near-interfacial Si-site C in the SiO2/4H-SiC(1-100) system, 0.3 Å from interface 1 in a-SiO2, coordinated by 1 C and 3 O
functional: TASK
remark: one site in one model; a metastable level in HSE06; includes a wider rearrangement of the stack; involves a charge that breaks a bond of the interface's own; the same calculation in HSE06 missed its lab check
thermodynamic charge-state transition energy (-1/-2) measured from the valence band top of 4H-SiC: 2.04 eV